First-principles data

| crystal | symmetry | case | theory | remark | result |
|---|---|---|---|---|---|
| Ge1 Pt2 Si1 Ti2 | R3m | +1.6% biaxial strain in the (0001) plane, other dimensions held | optB88-vdW | doubtful: it includes the strain energy of another functional's geometry | energy relative to the unstrained cell 8.639 meV/atom |
| L12 Pt3In | - | -0.8% biaxial strain in the (111) plane | revPBE | doubtful: it includes the strain energy of another functional's geometry | energy relative to the unstrained cell 12.99 meV/atom |
| WMoO6 | P4/n | +1% biaxial strain in the (001) plane | SevenNet-l3i5 (machine-learned potential) | doubtful | energy relative to the unstrained cell 0.898 meV/atom; mean in-plane stress, positive in tension 1.184 GPa |
| Ca1 F6 Mg1 Rb2 | Fm-3m | -0.5% uniaxial strain along [001] | PET-OMat-S (machine-learned potential) | - | energy relative to the unstrained cell 0.124 meV/atom; uniaxial stress, positive in tension -0.485 GPa |